DFT results

With the study of a defect (r2SCAN, against HSE06's band edges, with one trapped carrier's self-interaction removed), we obtain for Mo on W's site in Sn5W8O22 [P63/m] a defect formation energy at mid-gap under the most favorable growth conditions of 0.03 eV.
Calculations on BaAs2S4 [P21/c] with r2SCAN+rVV10 yield a ΔHf of -0.9 eV atom⁻¹.